Computed values

formula & system & method & remark & result \\
\hline
pyridine adsorbed on Si(110), with one H on each top Si atom & adsorbed as the whole molecule, 0.80 per square nanometre & rev-vdW-DF2//r2SCAN+rVV10 & not checked against measurements & adsorption energy (negative if bound) -0.35 eV \\
gas-phase dissociative ionization e⁻ + PHMe → PH⁺ + CH3 + 2 e⁻ & - & PBE0-D3(BJ)//ωB97X-D3(BJ) & not checked against measurements & thermochemical threshold energy at 0 K 13.12 eV \\
TiBr₃(ads) → TiBr₂(ads) + Br(ads) on Al-terminated γ-TiAl(110) & - & harmonic transition-state theory on r2SCAN+rVV10//rev-vdW-DF2 & the same calculation in rev-vdW-DF2 missed its lab check on barriers; the energy of spin polarization is rev-vdW-DF2's; the slab's lower magnetic state isn't used & log10 of the forward rate constant in s⁻¹ (200 °C) 8.2; log10 of the forward rate constant in s⁻¹ (300 °C) 9.0; log10 of the forward rate constant in s⁻¹ (400 °C) 9.5; log10 of the backward rate constant in s⁻¹ (300 °C, per site at unit coverages) 11.3 \\
bare Mo(110) slab & Ru atom (bonded to 4 C, and to 4 Mo of the surface) of intact adsorbed RuCp2, coverage = 0.89/nm2 & r2SCAN ΔSCF on r2SCAN+rVV10 geometries & its lab check passed, but had no case like this; partly dissociated, with a bond stretched by over 18%; its calibration, in a metal, may not carry over; less sure for a transition metal in a compound & core-level Ru 3d5/2 binding energy (from the Fermi level, calibrated to one measured line) 279.50 eV \\
gas-phase ion-pair formation e⁻ + PCl2(NEt2) → PCl2⁻ + NEt2⁺ (rearranged) + e⁻ & - & B2GP-PLYP-D3(BJ)//ωB97X-D3(BJ) & not checked against measurements & thermochemical threshold energy at 0 K 6.63 eV \\
model of the native oxide film on cobalt, wurtzite CoO(0001) with bridging OH at a surface density of 5.7 nm⁻² & HfCl4 adsorbed on a full inhibitor layer of acetic acid (bound by AcOH + OH* → C2H3O2* + H2O; 5.7 per nm²), surface cell area 1.40 nm² & transition-state theory on optB88-vdW//r2SCAN+rVV10 & not checked against measurements; this method nearly closes the oxide's gap; with estimated vibrations & log10 of the rate constant of molecular desorption in s⁻¹ (150 °C) 12.3 \\
electron-induced dipolar dissociation (DD) of an isolated P(CF₃) molecule into [CF₃]⁺ and P⁻ & - & PBE0-D3(BJ)//ωB97X-D3(BJ) & not checked against measurements & thermochemical threshold energy at 0 K 10.92 eV \\
amorphous oxide with a metal composition of In:Ga:Zn = 2:1:2 & Ga atom (bonded to 5 O at 1.86 to 2.15 Å), undefected host, quenched structure no. 2 & LAK on r2SCAN geometries & such values missed their lab check; a learned potential made the glass & quadrupole coupling C_Q of ⁷¹Ga 6.7 MHz \\
the gas-phase dissociative electron attachment e⁻ + ScO(OH) → Sc(OH) + O⁻ & - & CCSD(T)//ωB97X-D3(BJ) & not checked against measurements & thermochemical threshold energy at 0 K 5.16 eV \\
amorphous oxide with a metal composition of In:Ga:Zn = 1:3:6 & Ga atom (neighbours O at 1.86, 1.88, 1.92, 1.95 and 2.07 Å; nearest metal Zn at 2.79 Å; 4.07 Å from the defect) at an O vacancy (charge +1; the missing O was bonded to 2 Ga and 1 Zn; nearest metals Ga at 1.6 Å, Ga at 1.8 Å, Zn at 2.5 Å, Ga at 3.4 Å and Zn at 3.5 Å) & HSE06 on r2SCAN geometries & a learned potential made the glass; this form is never the stable one in HSE06 & net s spin on the atom (in its PAW sphere) -0.001 electrons; net p spin on the atom (in its PAW sphere) -0.001 electrons; net d spin on the atom (in its PAW sphere) 0.000 electrons \\
adsorbed O atom on GaAs(110) with every outermost Ga capped by one OH and every outermost As by one H & adsorbate loading of 0.74 per nm² & r2SCAN+rVV10 & the surface is metastable, as it has a lower form; at best metastable, as a reacted form is lower in r2SCAN+rVV10; a bond of the surface opens & shortest bond from adsorbate O to surface Ga 1.83 Å; shortest bond from adsorbate O to surface As 1.75 Å \\
gaseous RuO4 & name: ruthenium tetroxide & B2GP-PLYP-D3(BJ)//ωB97X-D3(BJ) & not checked against measurements & vertical electron affinity 1.71 eV; adiabatic electron affinity 2.46 eV \\